crystal  case  functional  remark  forward barrier [eV]
N_2O≡Si dangling bond near the Si(001)/Si4O5N2 interface  1.9 Å into the amorphous Si4O5N2 from interface 1, total charge 0, reaction: Si• + H2O → Si-OH + H  RPBE  one path at one site in one model; an end point may not be fully relaxed; more than one step, with one saddle converged; the path dips below its start; not checked against measurements  0.62
Si DB with two Si and one O nearest neighbours near the interface of Si(001)/SiO2/HfO2:La  0.5 Å into the Si from interface 1, the upper (001) face of Si against SiO2, total charge 0, reaction: Si• + H2 → Si-H + H  LC-ωPBE  one path at one site in one model; the released atom ends up bonded, not free; may include a change elsewhere in the stack; the same calculation in HSE06 missed its lab check  0.91